- Y-doped tetragonal (P42/nmc) ZrO2 with Y on 12.5% of cation sites and compensating vacancies on 3.12% of O sites, fully relaxed, single Zr28Y4O62 SQS: r2SCAN+rVV10 effective coordination number of Y 7.8, average bond distance of Y to its bonded neighbors 2.331 Å, effective coordination number of Zr 6.8, average bond distance of Zr to its bonded neighbors 2.156 Å, effective coordination number of O 3.5, average bond distance of O to its bonded neighbors 2.174 Å
- P21/c Hf0.25Zr0.75O2 with 12.5% of the cations replaced by Y, charge-balanced by O vacancies at 3.12% site concentration, fully relaxed, single Zr21Hf7Y4O62 SQS: r2SCAN+rVV10 effective coordination number of Y 6.6, average bond distance of Y to its bonded neighbors 2.276 Å, effective coordination number of Zr 6.5, average bond distance of Zr to its bonded neighbors 2.135 Å, effective coordination number of Hf 6.5, average bond distance of Hf to its bonded neighbors 2.121 Å
- anatase TiO2 with 1 Y for Ti and 1 Cl for O in 8 formula units, lowest arrangement found, stress-free, space group Cm: r2SCAN+rVV10 (remark: not checked against measurements; functionals give different space groups) effective coordination number of Y 5.8, maximum displacement d_max of Y from its ideal site 0.28 Å, maximum displacement d_max of O from its ideal site 0.47 Å, maximum displacement d_max of Cl from its ideal site 1.09 Å
- tetragonal P42/nmc HfO2 co-doped with Y on 6.25% of cation sites and F on 3.12% of anion sites, fully relaxed, single Hf30Y2O62F2 SQS: r2SCAN+rVV10 (remark: the tetragonal cell is distorted, and is tetragonal only on average; the atoms moved further after the cell was relaxed, which leaves some stress) effective coordination number of Y 7.5, average bond distance of Y to its bonded neighbors 2.300 Å, effective coordination number of Hf 6.6, average bond distance of Hf to its bonded neighbors 2.129 Å, effective coordination number of O 3.3, average bond distance of O to its bonded neighbors 2.136 Å
- monoclinic (P21/c) ZrO2 with Y on 6.25% of the cation sites and compensating vacancies on 1.56% of the O sites, clamped to the polar phase's (001) plane at -3% biaxial strain, in its own lowest orientation, one quasi-random Zr30Y2O63 cell: r2SCAN+rVV10 effective coordination number of Y 6.6, average bond distance of Y to its bonded neighbors 2.243 Å, effective coordination number of Zr 6.4, average bond distance of Zr to its bonded neighbors 2.109 Å, effective coordination number of O 3.3, average bond distance of O to its bonded neighbors 2.116 Å
- perovskite SrTiO3 with 4 Y for Sr and 4 Al for Ti in 8 formula units, one quasi-random cell, stress-free, space group P1: r2SCAN+rVV10 (remark: not checked against measurements) effective coordination number of Y 8.3, maximum displacement d_max of Y from its ideal site 0.26 Å, average length of the bonds to titanium 1.945 Å, minimum Ti bond distance d_min 1.899 Å, effective coordination number of Ti 6, maximum displacement d_max of Ti from its ideal site 0.03 Å
- monoclinic (P21/c) HfO2 with Y on 12.5% of the cation sites, Ce on 6.25% of the cation sites and compensating vacancies on 3.12% of the O sites, stress-free, one quasi-random Hf26Y4Ce2O62 cell: r2SCAN+rVV10 effective coordination number of Y 6.6, average bond distance of Y to its bonded neighbors 2.272 Å, effective coordination number of Hf 6.5, average bond distance of Hf to its bonded neighbors 2.121 Å, effective coordination number of Ce 6.7, average bond distance of Ce to its bonded neighbors 2.268 Å
- HfO2, tetragonal, S.G. P42/nmc, cation sites 6.25% Y and 6.25% Nb, fully relaxed, single Hf28Y2Nb2O64 SQS: r2SCAN+rVV10 effective coordination number of Y 7.6, average bond distance of Y to its bonded neighbors 2.305 Å, effective coordination number of Hf 6.6, average bond distance of Hf to its bonded neighbors 2.135 Å, effective coordination number of Nb 4.5, average bond distance of Nb to its bonded neighbors 1.928 Å
- polar orthorhombic (Pca21) HfO2 with Y on 12.5% of the cation sites and compensating vacancies on 3.12% of the O sites, (111) film at +2% biaxial strain, one quasi-random Hf28Y4O62 cell: r2SCAN+rVV10 effective coordination number of Y 6.7, average bond distance of Y to its bonded neighbors 2.296 Å, effective coordination number of Hf 6.4, average bond distance of Hf to its bonded neighbors 2.132 Å, effective coordination number of O 3.3, average bond distance of O to its bonded neighbors 2.146 Å
- polar orthorhombic ZrO2 whose cation sites are 6.25% Y and 6.25% Ga, with 3.12% of the O sites vacant to compensate, fully relaxed, single Zr28Y2Ga2O62 SQS: r2SCAN+rVV10 effective coordination number of Y 6.8, average bond distance of Y to its bonded neighbors 2.282 Å, effective coordination number of Zr 6.5, average bond distance of Zr to its bonded neighbors 2.136 Å, effective coordination number of Ga 5.0, average bond distance of Ga to its bonded neighbors 1.969 Å
- HfO2, tetragonal, S.G. P42/nmc, cation sites 3.12% Y and 3.12% Ta, fully relaxed, single Hf30YTaO64 SQS: r2SCAN+rVV10 effective coordination number of Y 7.6, average bond distance of Y to its bonded neighbors 2.295 Å, effective coordination number of Hf 6.6, average bond distance of Hf to its bonded neighbors 2.136 Å, effective coordination number of Ta 4.9, average bond distance of Ta to its bonded neighbors 1.961 Å
- ZrO2:(Y,Nb) in the polar Pca2₁ phase, on 6.25% and 6.25% of cation sites respectively, (001) layer biaxially strained by -2%, one Zr28Y2Nb2O64 quasirandom cell, no configurational averaging: r2SCAN+rVV10 effective coordination number of Y 6.8, average bond distance of Y to its bonded neighbors 2.242 Å, effective coordination number of Zr 6.7, average bond distance of Zr to its bonded neighbors 2.131 Å, effective coordination number of Nb 6.6, average bond distance of Nb to its bonded neighbors 2.035 Å